DFT results

Within DFT (r2SCAN), Al3MnLa3Si2 (space group P-62m) is found to have a net magnetization of 0.00 Bohr magnetons per atom.
Within r²SCAN+U, V2FeBa2O9 (space group P21/m) is found to have a net magnetization of 0.29 Bohr magnetons per atom.
SnRhTi2 (space group P4/mmm) was studied in DFT (r2SCAN), where its net magnetization equals 0.00 Bohr magnetons per atom.
C10H11Cl5N2Re (space group P21/m) was studied in r²SCAN+rVV10, where its net magnetization equals 0.00 Bohr magnetons per atom.